Q: What does LDA give for Ta5Mo3 (R32, #155)?
A: The density of states within about 0.2 eV of the Fermi level is 1.070 states/eV per atom.